First-principles data

crystal  symmetry  method  remark  highest-frequency Γ mode without LO–TO splitting [cm⁻¹]
VCdBr₄  C2/m, #12  HSE06+D3(BJ)  without LO-TO splitting  240